Calculated properties

r2SCAN run on TaNb5As2P4 (Imm2), -1% biaxial strain in the (001) plane finished: elastic strain energy = 3.943 meV per atom, average in-plane stress (tensile positive) = -3.841 GPa
rMS-RPBEl run on WZnAl2 (I-4m2), at 15 GPa finished: mean density of states in a window of roughly ±0.2 eV centred on EF = 0.121 states/eV per atom
HSE06 run on PdCd2 (P-3m1) finished: mean density of states in a window of roughly ±0.2 eV centred on EF = 0.295 states/eV per atom, ⟨vF⟩ = 10.12 10⁵ m/s, modulus of rigidity (Hill average) = 16.03 GPa, E_Hill = 44.73 GPa, c11 = 85.71 GPa, c12 = 58.18 GPa
HSE06 run on Zn3HgW2O8 (P1), +1.2% uniaxial strain along [001] finished: calculated lowest direct bandgap = 2.075 eV